Simulation summary

formula & symmetry & system & theory & remark & result \\
\hline
zinc-blende ZnSe & F-43m & Ge on Zn's site, net spin 1 μB at charge +1 and 0 μB at charge 0 & DFT-HSE06 & - & configuration coordinate displacement ΔQ for the +1/0 transition 2.92 amu^½ Å; maximum ionic displacement between the +1 and 0 charge states 0.14 Å \\
sapphire (aluminum(III) oxide) & - & nitrogen-on-oxygen substitution (N_O), net magnetization 1 μB (q = +2), 0 μB (q = +1) & DFT-HSE06 & the spin is unsure & configuration coordinate displacement ΔQ for the +2/+1 transition 1.73 amu^½ Å; maximum ionic displacement between the +2 and +1 charge states 0.27 Å \\
an O vacancy near the interface of HfSiO4 on Si(001) & - & 7.4 Å into the amorphous HfSiO4 from interface 2, the lower (001) face of Si against HfSiO4, at a site bonded to 1 Hf + 1 Si & DFT-HSE06 & one site in one model; a metastable level; not converged with the cell's size; a lower structure may be missing; this method missed its lab check; includes rebonding & configuration coordinate displacement ΔQ for the +2/+1 transition 10.0 amu^½ Å \\
wurtzite aluminium nitride & - & platinum-on-aluminum substitution (Pt_Al), net magnetization 1 μB (q = -2), 0 μB (q = -3) & DFT-HSE06 & - & configuration coordinate displacement ΔQ for the -2/-3 transition 5.52 amu^½ Å; maximum ionic displacement between the -2 and -3 charge states 0.36 Å \\